DFT results

Formula	Symmetry	Functional	Result
CaLaTeSe	R3m	PET-OMat-S (machine-learned potential)	G<sub>VRH</sub> 28.44 GPa; aggregate Young's modulus Y (VRH) 71.54 GPa; c<sub>11</sub> 85.75 GPa; c<sub>12</sub> 25.09 GPa; c<sub>13</sub> 37.18 GPa; c<sub>33</sub> 72.82 GPa
monoclinic Sn<sub>6</sub>S<sub>3</sub>Te<sub>2</sub>Se	Cm	PET-MAD-S 1.6 (machine-learned potential)	G<sub>VRH</sub> 15.65 GPa; aggregate Young's modulus Y (VRH) 39.39 GPa; maximum phonon frequency at Γ (simulation cell) 182.9 cm^-1; excess enthalpy over a mechanical mixture of Cm Sn<sub>2</sub>STe and Cm Sn<sub>2</sub>SSe 3.949 meV atom⁻¹; Poisson's ratio (Hill) 0.258; longitudinal sound velocity v<sub>l</sub> (polycrystalline) 2.947 km/s
CrCo2Ni2	C2/m	MEAM (force field)	G<sub>VRH</sub> 72.35 GPa; aggregate Young's modulus Y (VRH) 193.6 GPa; maximum phonon frequency at Γ (simulation cell) 296.2 cm^-1; excess enthalpy over a mechanical mixture of I4/m CrCo<sub>4</sub> and I4/m CrNi<sub>4</sub> -5.583 meV atom⁻¹; Poisson's ratio (Hill) 0.338; longitudinal sound velocity v<sub>l</sub> (polycrystalline) 5.864 km/s
La3Y3MgIn2Al3	Imm2	PET-OMat-S (machine-learned potential)	G<sub>VRH</sub> 27.12 GPa; aggregate Young's modulus Y (VRH) 69.14 GPa; maximum phonon frequency at Γ (simulation cell) 218.6 cm^-1; excess enthalpy over a mechanical mixture of F-43m LaYInAl and F-43m LaYMgAl -3.529 meV atom⁻¹; Poisson's ratio (Hill) 0.275; longitudinal sound velocity v<sub>l</sub> (polycrystalline) 4.101 km/s
hexagonal SiGe<sub>5</sub>	P6<sub>3</sub>mc	PET-OMAD-S (machine-learned potential)	G<sub>VRH</sub> 43.87 GPa; aggregate Young's modulus Y (VRH) 109.0 GPa; c<sub>11</sub> 132.9 GPa; c<sub>12</sub> 44.62 GPa; c<sub>13</sub> 32.86 GPa; c<sub>33</sub> 147.2 GPa
orthorhombic ordered SrSe<sub>0.25</sub>Te<sub>0.5</sub>S<sub>0.25</sub>	Cmmm	PET-OMat-S (machine-learned potential)	G<sub>VRH</sub> 23.70 GPa; aggregate Young's modulus Y (VRH) 58.44 GPa; maximum phonon frequency at Γ (simulation cell) 168.6 cm^-1; excess enthalpy over a mechanical mixture of Cmmm Sr<sub>4</sub>SeTe<sub>3</sub> and Cmmm Sr<sub>4</sub>SeS<sub>3</sub> 54.24 meV atom⁻¹; Poisson's ratio (Hill) 0.233; longitudinal sound velocity v<sub>l</sub> (polycrystalline) 3.946 km/s
rhombohedral ordered Sc<sub>0.25</sub>In<sub>0.5</sub>Al<sub>0.25</sub>N	R3m	DFT (PBEsol)	G<sub>VRH</sub> 118.6 GPa; aggregate Young's modulus Y (VRH) 298.1 GPa; c<sub>11</sub> 379.9 GPa; c<sub>12</sub> 132.8 GPa; c<sub>13</sub> 99.64 GPa
hexagonal Rb<sub>6</sub>ICl<sub>5</sub>	P-62m	DFT (PBEsol)	G<sub>VRH</sub> 6.91 GPa; aggregate Young's modulus Y (VRH) 17.89 GPa; maximum phonon frequency at Γ (simulation cell) 133.4 cm^-1; excess enthalpy over a mechanical mixture of P63/mmc RbI and P63/mmc RbCl 13.86 meV atom⁻¹; Poisson's ratio (Hill) 0.294; longitudinal sound velocity v<sub>l</sub> (polycrystalline) 2.790 km/s